Calculated properties

ordered In0.125Ga0.875Te0.375Se0.625 [P3m1, #156] ((0001) in-plane biaxial strain of -1.5%) was studied in r2SCAN+rVV10, where its computed bandgap equals 0.5 eV.
B2 titanium monoaluminide [Pm-3m, #221] was studied in WC, where its DOS within ~0.2 eV of EF equals 1.163 states/eV per atom and its ⟨vF⟩ equals 2.739 10⁵ m/s.
MnGeSb2O8 [Cmmm, #65] was studied in HSE06 (remark: not the ground state), where its largest local magnetic moment (spin contribution) equals 4.381 μB.
CrFe5Al2 [I4/mmm, #139] (-2.4% uniaxial strain parallel to [001]) was studied in PET-OMat-S (machine-learned potential), where its average volume per atom equals 11 Å³/atom.